Computed values

## Sn2TiS2Se4 (P-3m1, trigonal), I dopant on a Se site (ISe) (next to 3 Ti), on 1 of 16 sublattice sites
TASK results
remark: doubtful
net spin magnetic moment per cell: 1 μB

## V2CaO5 (P21/m, monoclinic), Co dopant on a Ca site (Co_Ca), on 1 of 4 sublattice sites
r2SCAN+rVV10 results
net spin magnetic moment per cell: 3 μB
largest single-site spin moment (m_max): 2.570 μB

## LaHCl2 (R3m, rhombohedral), neutral Cu interstitial defect (Cu_i), 28-atom simulation cell
PBEsol+D3(BJ) results
net spin magnetic moment per cell: 1 μB
largest single-site spin moment (m_max): 0.152 μB

## In4P3Sb (Pmm2, orthorhombic), Fe dopant on an In site (FeIn) (next to 2 P and 2 Sb), on 1 of 16 sublattice sites
LDA results
remark: doubtful: the moment doesn't fit the electron count, so bands are partly filled on this k-mesh
net spin magnetic moment per cell: 3.478 μB
largest single-site spin moment (m_max): 2.958 μB

## MnCs3I5 (I4/mcm, tetragonal), neutral I interstitial (I_i), 36-atom simulation cell
r2SCAN+rVV10 results
net spin magnetic moment per cell: 19 μB
largest single-site spin moment (m_max): 4.512 μB

## fluorite plutonium(IV) oxide, Cl dopant on an O site (ClO), on 1 of 16 sublattice sites
r2SCAN results
net spin magnetic moment per cell: 33 μB
largest single-site spin moment (m_max): 4.317 μB

## PbHfCa2O6 (P21/c, monoclinic), N dopant on an O site (NO) (site 1 of 3), on 1 of 24 sublattice sites
PBEsol results
net spin magnetic moment per cell: 1 μB
largest single-site spin moment (m_max): 0.661 μB

## Ga2Al5As4Sb3 (R3m), neutral Sb vacancy (site 3 of 3), 42-atom cell
HSE06 results
remark: doubtful
net spin magnetic moment per cell: 0.500 μB
largest single-site spin moment (m_max): 0.062 μB